At the DFT-HSE06 level, a neutral Ge vacancy (next to 3 Co and 7 Ni) in CoNiGe (space group Pmc21) (24-atom cell) shows a near-Fermi-level density of states (DOS, window half-width ≈ 0.4 eV) of 0.261 states/eV per atom, a spin polarization P close to the Fermi level of 2.56 %, a net spin magnetic moment per cell of 14.5 Bohr magnetons and a maximum site-projected spin moment of 1.843 Bohr magnetons.
At the DFT-r2SCAN level, hexagonal Fe2Co (space group P-6m2) shows a near-Fermi-level density of states (DOS, window half-width ≈ 0.4 eV) of 1.567 states/eV per atom.
According to DFT-r2SCAN, an O dopant on a N site in tetragonal CaCo2B2N (space group I4/mmm) (on 1 of 5 sublattice sites) has a near-Fermi-level density of states (DOS, window half-width ≈ 0.4 eV) of 0.440 states/eV per atom, a spin polarization P close to the Fermi level of -55.91 %, a net spin magnetic moment per cell of 3.492 Bohr magnetons and a maximum site-projected spin moment of 0.673 Bohr magnetons.
According to OFR2, orthorhombic Sr2CaIr (space group Pnma) has a near-Fermi-level density of states (DOS, window half-width ≈ 0.4 eV) of 0.561 states/eV per atom.